First-principles data

[r2SCAN + a Boltzmann size-effect model] MgAl2 (I41/amd), (001) top surface, current along [100], single crystal with fully diffuse surfaces (remark: not checked against measurements; its bulk resistivity comes from a calculation that missed its lab check): electrical resistivity at T = 295 K for a square cross-section interconnect line with 5 nm width = 18.7 μΩ cm, electrical resistivity at T = 295 K for a square cross-section interconnect line with 10 nm width = 12.1 μΩ cm, electrical resistivity at T = 295 K for a square cross-section interconnect line with 20 nm width = 8.62 μΩ cm